Compound  Symmetry  System  Functional  Formation energy E_f [eV]
C4H20MnN4Te2  C2/c  neutral Te vacancy (VTe), Te-rich  r²SCAN+rVV10  0.94
AlLaSn  I41md  neutral Sn vacancy (VSn), Sn-rich  r²SCAN  1.12
Al2Pd  Fm-3m  neutral Pd vacancy (VPd), Pd-rich  r²SCAN  2.94
C15 YIr2  Fd-3m  neutral Ir vacancy, Ir-rich  r²SCAN  2.41